Calculated properties

formula  case  functional  remark  change in adsorption energy from the clean surface (positive if weaker) [eV]
N2H4 on Ru(10-15) in the presence of preadsorbed Cp (1.8 × 10¹⁴ cm⁻²)  cell cross-section 1.69 nm^2  r²SCAN+rVV10//rev-vdW-DF2  the same calculation in rev-vdW-DF2 missed its lab check on clean surfaces; the clean surface's cell may differ in width  0.32